Calculated properties

r²SCAN on r²SCAN+rVV10 geometries run on GeS₂ in non-crystalline form, one Ne atom, at one cell's bottleneck, in a ring of 9 Ge and 8 S atoms, centred 2.4 Å from the nearest atom of the undisturbed glass, closest contact Ne to S 2.84 Å (remark: not checked against measurements; a learned potential made the glass; the top is approximate, as no saddle converged) finished: permeation energy barrier ΔE_perm (top of the easiest pathway through the glass, with the free gas as zero) = 0.34 eV
r²SCAN on r²SCAN+rVV10 geometries run on InGaZnO₄ in non-crystalline form, one Kr atom (remark: not checked against measurements; a learned potential made the glass; in some cells a lower path may be missing, or the gas only turns or shifts at the saddle, or one of the path's saddles is unconfirmed, so the barrier may be too low) finished: median permeation activation energy E_P (5 cells, maximum along the most favorable pathway through the glass, measured from the free gas) = 5.11 eV